{"formula": "reaction ZrCpCl3* → ZrCl3* + (Cp)* on Si-terminated ZrSi2(021) (axes c < a < b)", "xc": "RPBE//rev-vdW-DF2", "remark": "the reactant is unbound in this method, so this means little", "forward barrier Ea,fwd, referenced to the adsorbed reactant [eV]": 1.56}
{"formula": "Hf-on-In substitutional defect near the amorphous HfO2/amorphous In3GaZn2O8 heterointerface", "case": "0.8 Å into the amorphous In3GaZn2O8 from interface 2, at a site bonded to 6 O", "xc": "HSE", "remark": "one site in one model", "integrated spin density in charge state +1 [μB]": 0.00, "shortest bond length of the Hf atom, to O, charge state +1 [Å]": 2.045, "partial charge of the hafnium atom from intrinsic atomic orbitals, charge state +1 [e]": 1.61}